First-principles data

| Crystal | System | Theory | Remark | Result |
|---|---|---|---|---|
| amorphous InGaZnO4 (cooled at 270 K/ps) | O atom (bonded to 2 Ga and 1 Zn at 1.83 to 1.95 Å), defect-free, quenched sample 4 | HSE06 on r2SCAN geometries | such values missed their lab check; a learned potential made the glass | ¹⁷O quadrupolar coupling constant C_Q 5.88 MHz |
| amorphous In-Ga oxide (In:Ga = 2:1) | O atom (bonded to 3 In and 1 Ga at 1.87 to 2.33 Å), defect-free, quenched sample 1 | HSE06 on r2SCAN geometries | such values missed their lab check; a learned potential made the glass | ¹⁷O quadrupolar coupling constant C_Q 2.88 MHz |
| amorphous indium-zinc oxide (1:2 In:Zn) | O atom (bonded to 2 In and 2 Zn; 2.75 Å from the defect) at an O vacancy holding one H (charge -1; as H on metal; the missing O was bonded to 4 In; nearest metals In at 1.9 Å, In at 2.2 Å, In at 2.3 Å, In at 2.7 Å and Zn at 2.9 Å) | r²SCAN | such values missed their lab check; a learned potential made the glass; it may ionize in a larger cell; metals trap two of the electrons, and in HSE06 such forms are almost never as stable as charge +1 | ¹⁷O quadrupolar coupling constant C_Q 1.01 MHz; asymmetry parameter of the nuclear quadrupole interaction 0.80 |
| amorphous indium-zinc oxide (2:1 In:Zn) | O atom (bonded to 3 In and 1 Zn; 3.30 Å from the defect) at an O vacancy holding one H (charge +1; as H on metal; the missing O was bonded to 3 In and 1 Zn; nearest metals Zn at 2.2 Å, In at 2.2 Å, In at 2.3 Å, In at 2.3 Å and Zn at 3.4 Å) | r²SCAN | such values missed their lab check; a learned potential made the glass | ¹⁷O quadrupolar coupling constant C_Q 2.74 MHz; asymmetry parameter of the nuclear quadrupole interaction 0.83 |